Computed values

r2SCAN+D3(BJ) run on BiSeI [Pnma], on the lattice of BiSI finished: mean distance to the nearest neighbour = 2.893 Å, mean distance from the Se site to its 3 nearest neighbours = 2.801 Å